Crystal, Symmetry, System, Theory, Remark, Result, expt.
ZrTa7Al4C4, "Cm, #8", -, SevenNet-0 (machine-learned potential), -, bulk modulus B0 157 GPa, -
BeCd2SeTe2, "I-4m2, #119", "(100) face, t_film = 10.6 Å", rev-vdW-DF2, -, ionization potential 5.29 eV, -
KGeO6I, "P312, #149", -, PBEsol, doubtful, harmonic mean of the directional hole effective masses 5.255 m₀, -
Pd2AgZn, Fm-3m, "Fe substituting for Pd, 1 in 16", HSE06, -, D(E) averaged from about 0.4 eV below to about 0.4 eV above EF 0.206 states/eV per atom; spin polarization near EF 2.01 %; total spin moment per cell 2.933 Bohr magnetons; largest local magnetic moment (spin contribution) 3.244 Bohr magnetons, -
C15 TaV2, "Fd-3m, #227", "Ca substituting for Ta, on 1 of 8 sublattice sites", r2SCAN, -, substitution energy E_sub 4.23 eV, -
Pb2Si4CGe5, "R3, #146", -, SG4, doubtful: it includes the strain energy of another functional's geometry, formation energy per atom 0.28 eV per atom, -
Ba3Zr2PbO9, "P-3m1, #164", -, PBEsol, -, polycrystalline shear modulus in the Voigt-Reuss-Hill approximation 84.37 GPa; aggregate Young's modulus Y (VRH) 213.0 GPa; elastic stiffness constant C11 258.4 GPa; elastic stiffness constant C12 90.72 GPa; elastic stiffness constant C13 98.58 GPa; elastic stiffness constant C33 250.2 GPa, -
KNaTa2O6, Fm-3m, -, HSE06, -, calculated widest DOS gap near the Fermi level EF 3.588 eV; calculated E_gap (HOMO-LUMO) 3.588 eV, -
monazite-type lead selenate, -, "(001) face, t_film = 7.0 Å", HSE06, -, ionization potential 8.47 eV, -
FeBi2F8, "C2/m, #12", -, r2SCAN, -, volume per atom 14.5 A^3/atom, -
CoSb2O3Br2, "P-1, #2", "2D sheet, layer number N = 1", HSE06, not the ground state, largest local magnetic moment (spin contribution) 2.687 Bohr magnetons, -
WMo3S4Se4, "P-6m2, #187", "neutral Se on the S site (site 2 of 2), 36 atoms/cell", HSE06+D3, -, mean outward relaxation of the nearest neighbours around the defect 0.040 Å; largest displacement magnitude among host-lattice atoms 0.045 Å, -
ScPt7, Fm-3m, -, HISS, -, D(E) averaged from about 0.4 eV below to about 0.4 eV above EF 0.680 states/eV per atom, -
Cs6KNaS4, "I-42m, #121", -, r2SCAN, -, formation energy per atom -1.17 eV per atom, -
Ta3Co6AsP5, P31m, middle pair, HSE03, doubtful: it includes the strain energy of another functional's geometry, E(pair) − E(isolated defects) -0.031 eV, -
Cd4ZnTe5, "I-4m2, #119", "neutral Zn on the Cd site (site 1 of 2), 30 atoms/cell", HSE06, -, calculated widest DOS gap near the Fermi level EF 1.565 eV; calculated E_gap (HOMO-LUMO) 1.565 eV, "Cd0.8Zn0.2Te (alloy, F-43m): optical gap = 1.57 eV (300 K, transmission cut-on energy, optical transmission)"